## amorphous InGaZnO₄ with a low mass density of 4.75 g cm⁻³, Zn atom (bonded to 4 O; 3.72 Å from the defect) at interstitial H (charge -1; as H on metal; nearest metals In at 1.9 Å, In at 1.9 Å, Ga at 3.2 Å, Ga at 3.2 Å and Zn at 3.3 Å)
LAK on r2SCAN geometries results
remark: such values missed their lab check; a learned potential made the glass; usually not the lowest form at this charge; includes a lasting rearrangement of the glass
⁶⁷Zn quadrupolar coupling constant C_Q: -26.9 MHz